Calculations on an oxygen vacancy (V_O) in sinoite (Si2N2O) (charge +1, spin 1/2, about Cs symmetry, nucleus: N with 3 Si at 1.70 to 1.75 Å, 1.7 Å from the atom with the most spin, mean of 2 alike) with r²SCAN on HSE06 geometries (remark: this charge is never the stable one; in a test radical the isotropic part was over 25% off the all-electron value) yield a ¹⁴N Fermi contact hyperfine constant of 18.3 MHz and a nitrogen-14 anisotropic hyperfine parameter (A∥ − a)/2 of 2.75 MHz.
With PBE0-D3(BJ), we obtain for gaseous [Cu(NMe2)]2 a total dipole moment of 0.00 D, an ε_HOMO of -5.08 eV, a computed HOMO-LUMO energy gap of 3.75 eV, a zero-point vibrational energy (ZPVE) of 431.4 kJ mol⁻¹, a standard entropy S° at 298 K of 432 J/(mol K) and a harmonic wavenumber of the most intense infrared absorption of 2961 cm⁻¹.
With B3LYP-D4/C-PCM with no outer waters, we obtain for the MnF6³⁻ ion in water solution (octahedron, 2S+1 = 5) a vibrational zero-point energy of 24.5 kJ mol⁻¹, a harmonic wavenumber of the Mn–ligand breathing mode (symmetric stretch) of 478 cm⁻¹ and a CN of Mn of 6.
With rev-vdW-DF2//r²SCAN+rVV10, we obtain for the reaction [C4H10O3P]H* + HfI4 → [C4H10O3P]HfI3* + HI at a full inhibitor layer of butylphosphonic acid (bound by BuPO3H2 + OH* → PC4H10O3* + H2O; 3.3 per nm²) on amorphous HfO2 with 6.7 OH per nm² (1.19 nm² cell) (remark: not checked against measurements; one patch of a glass that a learned potential made; the top may be a constrained point on the way into the layer) an ETS relative to the separated reactants of -0.20 eV.
Calculations on Sc-doped wurtzite GaN with Sc on 50% of cation sites (stress-free, Ga24Sc24N48 SQS supercell, one configuration) with r2SCAN (remark: not checked against measurements) yield an electromechanical coupling coefficient k_t² of 23.1 %.
With scalar-relativistic CCSD(T), we obtain for an isolated pair of neutral Li and Cr atoms (lowest electronic state found, relative to the separate atoms) (remark: not checked against measurements) an energy relative to the separated atoms at R = 0.07 Å of 9108.7 eV, an energy relative to the separated atoms at R = 0.1 Å of 5382.6 eV, an energy relative to the separated atoms at R = 0.125 Å of 3792.4 eV, an energy relative to the separated atoms at R = 0.15 Å of 2810.4 eV, an energy relative to the separated atoms at R = 0.2 Å of 1680.1 eV and an energy relative to the separated atoms at R = 0.25 Å of 1064.4 eV.
With PBE0-D3(BJ)/SMD//B3LYP-D4, we obtain for OH⁻ attack on a Ga(OH)2(H2O)-PH2 cluster representing GaP with Ga–P bond rupture in aqueous medium (1 further explicit water, etchant at 1 mol/L, hydrolysis) (remark: this method missed its lab check; in ωB97M-V/SMD it lies below a neighboring minimum, so is no barrier from that side; includes the metal's uptake of water; the metal may hold too few waters; with so few waters the separated reactants lie too high, so the etchant seems too reactive) a relative Gibbs energy of TS2 (hydrogen transfer, 25 °C, separated reactants as zero) of -6.7 kJ mol⁻¹.
With rev-vdW-DF2, we obtain for CH3NH2(ads) → CH3NH(ads) + H(ads) on the Ru(10-11) surface a N-H bond length in the transition state (breaking bond) of 1.41 angstrom, a ν_imag of the transition state (magnitude, slab frozen) of 1137 cm⁻¹, a q_Bader(ads) at the TS of -0.10 e and a ZPE correction to the forward barrier of -0.19 eV.
Calculations on a Zn atom (bonded to 4 O; 3.45 Å from the defect) at an O vacancy holding one H (charge -1; as H on metal; the missing O was bonded to 2 In and 1 Zn; nearest metals Zn at 1.8 Å, In at 2.1 Å, In at 2.3 Å, In at 3.3 Å and In at 3.4 Å) in amorphous In-Ga-Zn oxide (In:Ga:Zn = 2:1:3) with r2SCAN (remark: such values missed their lab check; a learned potential made the glass; metals trap two of the electrons, and in HSE06 such forms are almost never as stable as charge +1; includes a lasting rearrangement of the glass) yield a nuclear quadrupole coupling constant C_Q of ⁶⁷Zn of -13.5 MHz and a quadrupolar asymmetry of 0.64.
Calculations on adsorbed SiH4 + adsorbed Cl → adsorbed SiH3 + adsorbed HCl on Si-terminated tetragonal WSi2(112) with optB88-vdW//rev-vdW-DF2 (remark: the same calculation in rev-vdW-DF2 missed its lab check) yield an activation barrier from reactants adsorbed at infinite separation of 1.59 eV.
With r²SCAN+rVV10, we obtain for one Ti atom on a perfect, vacancy-free 1T-TiS2 ML sheet (freestanding) (at the energy maximum along the penetration reaction coordinate) a normal distance to the central plane of the 2D layer of 0.59 angstrom, a Bader charge of Ti of 1.54 e, a Hirshfeld spin moment of Ti of 0.02 Bohr magnetons, a net spin moment of 1.97 Bohr magnetons, a shortest Ti-S distance of 2.29 angstrom and a minimum Ti-Ti distance of 2.52 angstrom.
With r2SCAN, we obtain for the RuAl(110)/C/RuAl(110) sandwich (CsCl-type RuAl, 3.2 C atoms per nm²) (bottom-to-top order, close-packed directions parallel) (remark: an idealized interface; a lower structure may exist) an areal Bader charge density of the C of -5.1 e/nm².